Calculated properties

crystal, space group, case, theory, remark, result
Hf2 N6 W3 Zr1, P3, -, PET-MAD-S 1.6 (machine-learned potential), -, S-wave velocity of the polycrystalline material 3.483 km s⁻¹; Debye temperature from elastic constants 509.0 K
C2 N4 Nb4 Ta1 V1, Cm, -, MACE-MPA-0 (machine-learned potential), -, heat of formation -0.7 eV per atom
2H-CuGaO2, -, "(10-10) face, thickness t = 5.1 Å", PBEsol, -, electron affinity (EA) 4.1 eV
Al2 Ga3 In1 N6, P3m1, "Ge_N center (site 3 of 6), 1 of 18 replaced", PBE, -, lattice constant a 3.250 Å; unit-cell edge length c 16.41 Å; mean distance between the dopant and its 4 nearest neighbours 2.427 Å; volume change per atom 3.790 %
AlNbAs2Br2, Pm, "sheet, 1 layer", HSE06@PBE, doubtful, ionization potential 5.5 eV
β-Si3N4, -, "neutral Li_i center, simulation box of 42 atoms", PBEsol, -, maximum atomic displacement in the host lattice 0.067 Å
InGaO2, R3m, "sheet, 2 layers", PBE+D3(BJ), doubtful: the gap is so narrow that the bands may be inverted, mh* (harmonic average over directions) 3.053 m_0
Hf1 Se4 Ti1, Pc, "(010) face, thickness t = 12.9 Å", PBEsol, -, surface formation energy 1.0 J/m^2
PtPd3Ni2Si3, Amm2, -, SevenNet-l3i5 (machine-learned potential), -, min. optical phonon freq. at Γ (imag. as negative) 73.47 cm-1
As1 Be1 Li1, P4/nmm, -, MACE-MPA-0+D3(BJ) (machine-learned potential), -, heat of formation -0.5 eV per atom
C3 Si5, P-43m, -, LDA, -, volume per atom 12 Å³/atom
CuPt-ordered InGaSb2, R3m, "Sn substituting for In, 1 in 7", vdW-DF-cx, doubtful: it includes the strain energy of another functional's geometry, substitution energy 0.3 eV
Cd1 Pb1 Te2, R3m, "two-dimensional structure, number of layers: 3", r²SCAN, doubtful, ionization potential 5.0 eV
In1 N2 Sc1, C2/m, -, PBEsol, -, static dielectric constant 43
Cd1 Hg1 S1 Se1, R3m, "(11-20) face, thickness t = 6.4 Å", PBEsol, -, surface formation energy 0.3 J/m^2
Ge1 Sn1 Te4, -, two-dimensional structure, r2SCAN+D3(BJ), doubtful, work function Φ 5.2 eV